Simulation summary

Task: estimate the RPBE at r2SCAN's lattice result for carbon substituting for nitrogen adjacent to carbon substituting for silicon in beta-Si3N4 (charge -3, C1 symmetry) (remark: further local modes may be missing).
Answer: C–C bond length at the defect 1.377 Å

Task: estimate the RPBE at r2SCAN's lattice result for a carbon interstitial in 4H-SiC (P63mc, No. 186) (4H polytype, charge 0, Cs symmetry) (remark: the ground state's spin is unsure).
Answer: C–C bond length at the defect 1.363 Å

Task: estimate the r2SCAN+rVV10 result for a C atom (in C8H13Pt; bonded to 3 C, and to Mo of the surface) of the adsorbed product of the step Pt(MeCp)Me3 → Pt(MeCp)Me2* + Me* on bare Mo(110) surface (coverage 0.89 per nm²) (remark: the product may have lower forms).
Answer: r(C-C) 1.50 Å, distance from adsorbate C to the bonded surface Mo atom 2.09 Å and z coordinate relative to the highest non-hydrogen atom of the slab without adsorbate 2.2 Å

Q: What does HSE06 at r2SCAN's lattice give for carbon substituting for oxygen adjacent to carbon substituting for oxygen in c-In2O3 (charge +2, C2 symmetry)?
A: The C–C bond length at the defect is 1.250 Å.

Task: estimate the r2SCAN+rVV10 result for a C atom (bonded to 2 C and N) of intact adsorbed aniline on bare monoclinic HfO2(001) (coverage 0.95 per nm²) (remark: the surface is metastable, as it has a lower form).
Answer: r(C-C) 1.39 Å, d_C-N 1.44 Å and z coordinate relative to the highest non-hydrogen atom of the slab without adsorbate 2.1 Å

Q: What does r2SCAN+rVV10 give for a C atom (in C6H5S; bonded to 2 C and S, and to Ru of the surface) of reacted PhSH (split into C6H5S (on Ru) and H (on Ru)) on bare Ru(0001) surface (coverage 0.99 per nm²) (remark: other products may be lower)?
A: The r(C-C) is 1.44 Å, the d_C-S is 1.82 Å, the distance from adsorbate C to the bonded surface Ru atom is 2.10 Å and the z coordinate relative to the highest non-hydrogen atom of the slab without adsorbate is 2.0 Å.

Task: estimate the r²SCAN result for carbon substituting for oxygen adjacent to carbon substituting for oxygen in alpha-Al2O3 (charge -1, C1 symmetry).
Answer: C–C bond length at the defect 1.617 Å and net spin magnetic moment 1 μ_B